Simulation summary

- bixbyite In2O3 in Ia-3, Hg on In's site, in its lowest form at each charge: DFT (r2SCAN) (remark: the supercell may bias an open shell's anisotropy; not checked against measurements) lowest eigenvalue of the elastic dipole tensor in charge state 0 (positive for lattice expansion) 3.0 eV, intermediate principal elastic dipole component, charge 0 (sign convention: positive = expansive) 5.4 eV, largest principal value of the elastic dipole tensor in charge state 0 (positive for lattice expansion) 6.2 eV
- MgO (magnesium monoxide), N_O-F_O complex, in its lowest form at each charge: DFT (r2SCAN) (remark: not checked against measurements) lowest eigenvalue of the elastic dipole tensor in charge state 0 (positive for lattice expansion) 5.2 eV, intermediate principal elastic dipole component, charge 0 (sign convention: positive = expansive) 5.4 eV, largest principal value of the elastic dipole tensor in charge state 0 (positive for lattice expansion) 5.8 eV
- zinc blende Si0.5Ge0.5, F_i-v_Ge complex, an ordered alloy, in its lowest form at each charge: hybrid DFT (HSE06) (remark: the spin is unsure; not checked against measurements) lowest principal value of the defect elastic dipole, q = -1, Fermi energy at the valence-band maximum (expansion positive) -5.2 eV, second-largest principal value of the elastic dipole tensor P_ij at q = -1 with the Fermi level at the valence band edge (positive sign for expansion) -4.9 eV, highest elastic dipole principal value for the defect with charge -1, Fermi level at the top of the valence band (expansion positive) 6.1 eV
- GaN (gallium mononitride), H_i-v_Ga complex, in its lowest form at each charge: DD-r2SCAN (remark: not checked against measurements) lowest principal value of the defect elastic dipole, q = -1, Fermi energy at the valence-band maximum (expansion positive) 0.9 eV, second-largest principal value of the elastic dipole tensor P_ij at q = -1 with the Fermi level at the valence band edge (positive sign for expansion) 1.9 eV, highest elastic dipole principal value for the defect with charge -1, Fermi level at the top of the valence band (expansion positive) 5.7 eV